Computed values

At the TASK level, SrAgAuSiTe3Se (P1) shows a mean electron effective mass of 0.49 m_e. At the r²SCAN level, Pb4SSeTe2 (Imma) (Imma atomic arrangement with 62% mixed pairs) shows a mean electron effective mass of 0.18 m_e. Experimentally, Ar (solid, Fm-3m) has an electron mass of 0.45 m_e (from Wannier series of methyl iodide impurity, impurity absorption spectra). At the rVV10 level, hcp Ar (P63/mmc) shows a mean electron effective mass of 0.54 m_e. At the HSE level, CdPtF6 (P-31c) (on the lattice of ZnPtF6) shows a mean electron effective mass of 1.69 m_e. According to GGA-PBEsol, MgZnMo2O8 (P2) has a mean electron effective mass of 1.41 m_e. According to r²SCAN, Cd3ZnTe2Se2 (Cm) (P1 atomic arrangement with 50% mixed pairs) has a mean electron effective mass of 0.10 m_e. At the GGA-PBEsol level, Mg4Hg3S6Se (R3m) shows a mean electron effective mass of 0.11 m_e. At the EV93 level, C7H8S (P21) (+1.2% (010) biaxial strain) shows a mean electron effective mass of 1.77 m_e. According to DFT-LDA, C18H16N4O2 (P-1) (remark: doubtful) has a mean electron effective mass of 5.36 m_e. At the mBJ level, B7NP6 (I-4m2) (+1.5% biaxial strain in the (001) plane) shows a mean electron effective mass of 0.40 m_e. According to N12, Na2SnBrI3 (I4mm) (at 3 GPa) (remark: doubtful: the k-mesh, or the interpolation on it, may be too coarse) has a mean electron effective mass of 0.13 m_e. According to r2SCAN+D3(BJ), GeCl4 (C2/c) has a mean electron effective mass of 1.12 m_e. At the GGA-PBEsol level, Cu3Sc3SiSe8 (P-4) shows a mean electron effective mass of 0.51 m_e. At the HSE level, BaCdH4F8 (F222) (constrained to the SrCdH4F8 lattice) shows a mean electron effective mass of 0.59 m_e. According to r2SCAN+D3(BJ), C13H10N4O5 (C2) (at 1.5 GPa) (remark: doubtful) has a mean electron effective mass of 3.00 m_e. According to r²SCAN, spinel ZnGa2O4 (+0.5% (001) biaxial strain) has a mean electron effective mass of 0.26 m_e.